Simulation summary

Q: What does DFT (r2SCAN) give for Nb<sub>2</sub>Ga<sub>3</sub>Ge (space group C2/m)?
A: The colour CIELAB (L*) is 78, the colour CIELAB (a*) is 0.00, the colour CIELAB (b*) is -1 and the colour CIELAB (C*) is 1.

Task: estimate the r2SCAN+rVV10 result for Ba3SiO (space group Pm-3m).
Answer: states at the Fermi level per eV per atom of its element (Ba 5d) 0.033, states at the Fermi level per eV per atom of its element (Si 3p) 0.015 and states at the Fermi level per eV per atom of its element (O 2p) 0.00

Q: What does DFT (r2SCAN) give for Mn<sub>3</sub>FeAl<sub>4</sub> (space group P4/mmm)?
A: The formation energy is -0.29 eV/atom.

Task: estimate the r2SCAN+rVV10 shifted to the HSE06 gap result for Rb<sub>2</sub>Li<sub>2</sub>TiS<sub>4</sub> (space group P4<sub>2</sub>/mcm).
Answer: refractive index at long wavelengths 2.02, electronic permittivity 4.07, refractive index at 589 nm 2.11, birefringence at long wavelengths 0.014, birefringence at 589 nm 0.018 and Abbe number 15